r²SCAN with HSE06 band edges run on thorium nitride fluoride (#166), Vac_Th finished: number of unpaired electrons per defect of charge +2 = 0.00, number of unpaired electrons per defect of charge +1 = 1, number of unpaired electrons per defect of charge 0 = 0.00, number of unpaired electrons per defect of charge -4 = 0.00
r²SCAN with HSE06 band edges run on aluminum tantalate (#12), Al_i finished: number of unpaired electrons per defect of charge +3 = 0.00, number of unpaired electrons per defect of charge +2 = 1, number of unpaired electrons per defect of charge +1 = 0.00, number of unpaired electrons per defect of charge -1 = 0.00
r²SCAN with HSE06 band edges run on BaCaO2 (Pnma), Ce on Ca's site (remark: further charges may be stable) finished: number of unpaired electrons per defect of charge +2 = 0.00, number of unpaired electrons per defect of charge +1 = 1, number of unpaired electrons per defect of charge 0 = 2
r²SCAN+rVV10 with HSE06 band edges run on BaB2Se4 (Cc), Br on Se's site, site 4a at 0.1 0.22 0.53 finished: number of unpaired electrons per defect of charge +1 = 0.00, number of unpaired electrons per defect of charge 0 = 1, number of unpaired electrons per defect of charge -1 = 0.00